Computed values

MnLiO4 (space group Cmcm, no. 63) by TPSS → theoretical smallest direct gap 1.832 eV